Within r2SCAN meta-GGA, monoclinic Fe₂Pd₄Au₃ intermetallic (C2/m, No. 12) is found to have a mean Bader basin volume (Fe) of 11.0 Å³, a mean Bader basin volume (Pd) of 15.6 Å³ and a mean Bader basin volume (Au) of 17.7 Å³.

orthorhombic CeSi₅ (cerium silicide) (Immm, No. 71) was studied in r2SCAN meta-GGA, where its mean Bader basin volume (Ce) equals 19.1 Å³ and its mean Bader basin volume (Si) equals 17.2 Å³.

orthorhombic Hf₄ZrN₆ (hafnium zirconium nitride) (Cmcm, No. 63) was studied in r2SCAN meta-GGA, where its mean Bader basin volume (Hf) equals 10.7 Å³, its mean Bader basin volume (Zr) equals 11.3 Å³ and its mean Bader basin volume (N) equals 12.8 Å³.

tetragonal ZrRuSn intermetallic (P4/nmm, No. 129) was studied in r2SCAN meta-GGA, where its mean Bader basin volume (Zr) equals 15.7 Å³, its mean Bader basin volume (Ru) equals 19.1 Å³ and its mean Bader basin volume (Sn) equals 26.4 Å³.

rhombohedral Na₃Ce₃TiS₈ (sodium cerium titanium sulfide) (R3̄m, No. 166) was studied in r2SCAN meta-GGA, where its mean Bader basin volume (Na) equals 9.5 Å³, its mean Bader basin volume (Ce) equals 20.4 Å³, its mean Bader basin volume (Ti) equals 9.4 Å³ and its mean Bader basin volume (S) equals 33.6 Å³.

trigonal Sr₂Co₃ intermetallic (P3̄m1, No. 164) was studied in r²SCAN+rVV10, where its mean Bader basin volume (Sr) equals 31.5 Å³ and its mean Bader basin volume (Co) equals 18.8 Å³.

Within r²SCAN+U, monoclinic Ba₄ScU₃O₁₂ (barium scandium uranium oxide) (C2/m, No. 12) is found to have a mean Bader basin volume (Ba) of 23.8 Å³, a mean Bader basin volume (Sc) of 8.9 Å³, a mean Bader basin volume (U) of 15.9 Å³ and a mean Bader basin volume (O) of 14.8 Å³.

hexagonal YbIF (P6̄2m, No. 189) was studied in r²SCAN+rVV10, where its mean Bader basin volume (Yb) equals 19.8 Å³, its mean Bader basin volume (I) equals 54.9 Å³ and its mean Bader basin volume (F) equals 18.6 Å³.

orthorhombic MoPdPt intermetallic (Pnma, No. 62) was studied in r2SCAN meta-GGA, where its mean Bader basin volume (Mo) equals 13.1 Å³, its mean Bader basin volume (Pd) equals 14.7 Å³ and its mean Bader basin volume (Pt) equals 17.1 Å³.

Within r²SCAN+U, monoclinic Cs₃NpF₇ (cesium neptunium fluoride) (Cm, No. 8) is found to have a mean Bader basin volume (Cs) of 36.7 Å³, a mean Bader basin volume (Np) of 16.4 Å³ and a mean Bader basin volume (F) of 17.3 Å³.

Within r2SCAN meta-GGA, tetragonal Mg₂Ag₉In intermetallic (P4/mmm, No. 123) is found to have a mean Bader basin volume (Mg) of 6.2 Å³, a mean Bader basin volume (Ag) of 20.3 Å³ and a mean Bader basin volume (In) of 18.4 Å³.

triclinic C₁₃H₁₅ClINO₂ (P1̄, No. 2) was studied in r²SCAN+rVV10, where its mean Bader basin volume (C) equals 10.7 Å³, its mean Bader basin volume (H) equals 4.9 Å³, its mean Bader basin volume (O) equals 20.4 Å³, its mean Bader basin volume (N) equals 13.6 Å³, its mean Bader basin volume (I) equals 42.3 Å³ and its mean Bader basin volume (Cl) equals 34.4 Å³.

Within r2SCAN meta-GGA, orthorhombic MgNi₆In₆ intermetallic (Immm, No. 71) is found to have a mean Bader basin volume (Mg) of 6.5 Å³, a mean Bader basin volume (Ni) of 13.9 Å³ and a mean Bader basin volume (In) of 19.7 Å³.

Within r2SCAN meta-GGA, monoclinic PtZn₈Ga₂ intermetallic (C2/m, No. 12) is found to have a mean Bader basin volume (Pt) of 21.8 Å³, a mean Bader basin volume (Zn) of 14.5 Å³ and a mean Bader basin volume (Ga) of 18.0 Å³.

monoclinic Ca₂CeTaN₄ (calcium cerium tantalum nitride) (P2/m, No. 10) was studied in r2SCAN meta-GGA, where its mean Bader basin volume (Ca) equals 12.0 Å³, its mean Bader basin volume (Ce) equals 16.3 Å³, its mean Bader basin volume (Ta) equals 11.1 Å³ and its mean Bader basin volume (N) equals 14.7 Å³.

monoclinic CuClF₁₀ (P2₁/c, No. 14) was studied in r²SCAN+rVV10, where its mean Bader basin volume (Cu) equals 10.8 Å³, its mean Bader basin volume (Cl) equals 4.9 Å³ and its mean Bader basin volume (F) equals 13.5 Å³.